Compound; Method; Remark; Surface reaction energy ΔE, each adsorbate in its own cell [eV]
reaction Ir(EtCp)* + O* → Ir(cyclo[C(CH2CH2)CHCHCHCH])* + OH* on Ir(100); RPBE//rev-vdW-DF2; "this method puts whole depositions too far uphill; an adsorbate's ring lies on the surface, and has nearly left its metal"; 0.25